Simulation summary

## Ga DB (As_2O back-bonded) near Al2O3/GaAs(001) with Ga termination, 0.5 Å inside GaAs from interface 2, where its bottom cation-terminated (001) surface meets Al2O3
HSE06 results
remark: one site in one model; this method failed its lab check on Si and SiC
vertical transition level relative to the valence band maximum of GaAs, q = +1 → 0: 1.66 eV
structural relaxation energy after vertical charging, q = +1 to q = 0: 0.80 eV
vertical transition level relative to the valence band maximum of GaAs, q = 0 → +1: 0.10 eV
structural relaxation energy after vertical charging, q = 0 to q = +1: 0.76 eV
ΔQ (+1/0): 5.4 amu^½ Å